Calculated properties

formula & system & theory & remark & result \\
\hline
H abstraction from CH$_{3}$OH* forming CH$_{2}$OH* and H* on Ru(10$\bar{1}$5) functionalized with 1.8 acac per nm² & 1.69 nm² cell, acac: acetylacetonate & optB88-vdW//rev-vdW-DF2 & not checked against measurements & reaction energy with each species adsorbed separately -0.17 eV \\
reaction ScBr3* + SiH3* → ScBr2* + SiH3Br* on Sc/Si-terminated ScSi(010) (axes c < a < b) & - & optB88-vdW//rev-vdW-DF2 & this method puts whole depositions too far uphill & reaction energy with each species adsorbed separately 1.82 eV \\
*CH$_{3}$CH$_{2}$CH$_{2}$C → *CH$_{3}$CH$_{2}$CHC + *H over Rh(100) & - & rev-vdW-DF2 & not checked against measurements & reaction energy with each species adsorbed separately 0.00 eV \\
AlH(CH$_{3}$)$_{2}$* → AlH(CH$_{3}$)* + CH$_{3}$* on the (110) face of NiAl, Al/Ni-terminated, with 3.2 PF$_{3}$ nm⁻² preadsorbed & in-plane cell area 0.94 nm² & rev-vdW-DF2 & this method puts whole depositions too far uphill & reaction energy with each species adsorbed separately -0.12 eV \\
surface reaction AlH(CH$_{3}$)$_{2}$(a) → AlH(CH$_{3}$)(a) + CH$_{3}$(a) on Al-terminated Al$_{3}$Ta(110) with Cl preadsorbed at 8.6 atoms nm⁻² & in-plane cell area 1.4 nm² & RPBE//rev-vdW-DF2 & this method puts whole depositions too far uphill; the surface itself rearranges; the layer rearranges into a lower form than its reference; an adsorbed state may be short-lived; the layer has a lower arrangement that the search missed; may include a further rebuilding of the surface & reaction energy with each species adsorbed separately 0.47 eV \\
CH$_{2}$C* → CHC* + H* on the Mo/Si-terminated (110) surface of tetragonal MoSi$_{2}$ & - & rev-vdW-DF2 & not checked against measurements & reaction energy with each species adsorbed separately 0.93 eV \\
clean InAs(110) & etch step (*As)2(*AsH)InBr → the surface without it + InBr(g) (InBr leaving; once the site has reacted with 1 HBr), surface area of 1.57 nm² per cell & RPBE//r2SCAN+rVV10 & not checked against measurements & reaction energy including product desorption 1.25 eV \\
decomposition of adsorbed Ru(CH$_{3}$C(CH$_{2}$)CH$_{3}$)Cl(CO)$_{3}$ to adsorbed RuCl(CO)$_{3}$ and CH$_{3}$C(CH$_{2}$)CH$_{3}$ species on the Al/Ru-terminated (110) surface of RuAl & - & r2SCAN+rVV10//rev-vdW-DF2 & this method puts whole depositions too far uphill; a ligand is bound by another atom than usual; the slab's lower magnetic state isn't used & reaction energy with each species adsorbed separately -0.29 eV \\
Nb(110) with 0.8 F per nm² on its terrace & etch step *NbO + *F → NbOF(g) (the Nb is an adatom, and takes F from the terrace), 1.23 nm² cell & RPBE//r2SCAN+rVV10 & not checked against measurements; its electronic state is in doubt & ΔE$_{rxn}$ before desorption of the products -0.36 eV \\
Si0.5Ge0.5(100)-(2×1), with one Cl on each dimer atom & etch step (*Ge)(*Si)(*SiCl)GeCl + Cl(g) → (*Si)(*SiCl)GeCl2 + *Ge• (Cl• breaking the Ge-Ge back bond), at a site where one Ge atom starts bonded to Cl at 2.16, Si at 2.41, Si at 2.47, Ge at 2.44 Å, 1.22 nm² cell & RPBE//r2SCAN+rVV10 & not checked against measurements; its electronic state is in doubt; one random arrangement of the alloy; other bonds change too; without the halogen atom's spin-orbit coupling & ΔE$_{rxn}$ (separated reactants → product) -0.64 eV \\
HI* dissociation into H* and I* on C$_{6}$H$_{6}$-covered Mo(110) (C$_{6}$H$_{6}$ coverage 1.7 nm⁻²) & in-plane cell area 1.75 nm² & r2SCAN+rVV10//rev-vdW-DF2 & not checked against measurements & reaction energy with each species adsorbed separately -2.75 eV \\
fluorinated α-Al$_{2}$O$_{3}$(0001) with 15.3 F/nm² & ligand transfer F* + SiCl4 → Cl* + SiFCl3, which hands Cl to a top Al atom (originally bonded to 3 O and 3 F; already with 2 Cl in place of as many F), surface area of 1.37 nm² per cell & rev-vdW-DF2//r2SCAN+rVV10 & not checked against measurements; a surface atom is also pulled from its site & reaction energy to the adsorbed products, referenced to the separated reactants, excluding desorption 1.12 eV \\
reaction H2* → 2 H* on Al/Cu-terminated η2-CuAl(001) (axes b < c < a) & - & r2SCAN+rVV10//rev-vdW-DF2 & not checked against measurements & reaction energy with each species adsorbed separately -0.34 eV \\
amorphous SiO2 with one OH group to six Si (modelled as Si36O75H6) & reaction Si-O + CH3OH → Si-OCH3 + H-O of one molecule with one Si-O bond, at one 1.63 Å bond picked for a low transition state, with the attacked Si bonded to 4 O, and the leaving O to 2 Si at an angle of 136° to the bond & r2SCAN+rVV10 & this method missed its lab check on reaction energies; the glass is a bond-switching model & E(product) − E(empty glass) − E(free molecule) -0.17 eV \\
SnO$_{2}$ (amorphous) & reaction Sn-O + H2 → Sn-H + H-O of one molecule with one Sn-O bond, local geometry of one bond selected for a low transition state: length 2.05 Å, Sn–O–Sn angles involving it 102° and 131°, 5 O nearest neighbours at the attacked Sn, 3 Sn at the leaving O & PBE0-D3(BJ) on r2SCAN+rVV10 geometries & the same calculation in r2SCAN+rVV10 missed its lab check on reaction energies; a learned potential made the glass; other bonds change too; the search is unsure in glasses with a metal; reducing the cations instead may be far more favourable; the attacked bond doesn't fully break & E(product) − E(empty glass) − E(free molecule) -0.83 eV \\
H elimination from adsorbed cyclo[C(CH)CCHCHCH] to adsorbed cyclo[C(CH)CCCHCH] plus adsorbed H on the Al-terminated Ni$_{2}$Al$_{3}$(10$\bar{1}$1) surface & - & optB88-vdW//rev-vdW-DF2 & not checked against measurements & reaction energy with each species adsorbed separately 0.00 eV \\
GaN(0001) surface with hydrogen adatoms & reaction GeH4(g) + H* → GeH3* + H2(g) (exchange with a surface group; the molecule's H atom bonds to the surface group's H atom, and the rest of the molecule stays on the surface) at a surface Ga atom, 75% H coverage of the top-layer atoms, lateral cell area 1.05 nm² & rev-vdW-DF2//r2SCAN+rVV10 & not checked against measurements & reaction energy to the adsorbed product state, referenced to the separated reactants, before desorption -0.34 eV; desorption energy E$_{des}$ (gaseous product) -0.09 eV \\
reaction Ir(MeCp)* + O* → Ir(cyclo[C(CH2)CHCHCHCH])* + OH* on Ir(100) & - & rev-vdW-DF2 & this method puts whole depositions too far uphill; an adsorbate's ring lies on the surface, and has nearly left its metal & reaction energy with each species adsorbed separately -0.56 eV \\
bare hex-La$_{2}$O$_{3}$(0001) & etch step SOCl2(g) → Cl (on 2 La) + SOCl (on 1 La and 1 O), with the surface's La-O formed (SOCl2 breaking its S-Cl bond), simulation cell of 1.20 nm² & r2SCAN+rVV10 & not checked against measurements & ΔE (separated reactants → product) -2.44 eV \\
reaction AlH(CH3)2* → AlH(CH3)* + CH3* on Al-terminated θ-CuAl2(001) precovered with 3.8 (Cp) per nm² & in-plane cell area 1.83 nm² & RPBE//rev-vdW-DF2 & this method puts whole depositions too far uphill; the surface itself rearranges; an adsorbed state may be short-lived; the search may have missed a lower arrangement of the layer & reaction energy with each species adsorbed separately 1.49 eV \\
hydrogenated amorphous silicon carbide (SiC:H) with 42% H (modelled as Si40C44H60) & reaction Si-C + HBr → Si-Br + H-C of one molecule with one Si-C bond, at one 1.88 Å bond picked as typical, with the attacked Si bonded to 3 C and 1 Si, and the leaving C to 2 H and 2 Si at angles of 101°, 113° and 116° to the bond & rev-vdW-DF2 on r2SCAN+rVV10 geometries & the same calculation in r2SCAN+rVV10 missed its lab check on reaction energies; the glass is a bond-switching model & E(product) − E(empty glass) − E(free molecule) 0.31 eV \\
amorphous GeS2 & reaction S-S + H2 → S-H + H-S of one molecule with one S-S bond, at one 2.05 Å bond picked for a low transition state and as typical, with the attacked S bonded to 1 S and 1 Ge, and the leaving S to 1 S and 1 Ge at an angle of 100° to the bond & r2SCAN on r2SCAN+rVV10 geometries & the same calculation in r2SCAN+rVV10 missed its lab check on reaction energies; a learned potential made the glass; includes a lasting rearrangement of the glass & E(product) − E(empty glass) − E(free molecule) -0.38 eV \\
amorphous Si3N4 with 4.3 NH2 and 4.3 NH per nm² & etch step (*N)2(*NH)Si(NH2) + HF(g) + H2O(g) → (*N)(*NH)SiF(NH2) + *NH + H2O(g) (HF breaking the Si-N back bond (to *N), with H2O as the proton's relay), at the Si that starts bonded to N at 1.71, N at 1.71, N at 1.81 and N at 1.85 Å, whose 1.81 Å bond breaks, 1.16 nm² cell & r2SCAN+rVV10 & not checked against measurements; its edge-sharing tetrahedra may be unusually reactive; one patch of a glass that a learned potential made; one site of one small amorphous model; the surface is metastable, as it has a lower form & reaction energy from separated reactants to separated products -1.22 eV; E(adsorbed products) − E(separated reactants) -1.81 eV \\
the reaction Ta(CH3O)3(NH)* + H* → Ta(CH3O)2(NH)* + CH3OH* on N-terminated ε-TaN(10-11) & - & r2SCAN+rVV10//rev-vdW-DF2 & this method puts whole depositions too far uphill & reaction energy with each species adsorbed separately 0.95 eV \\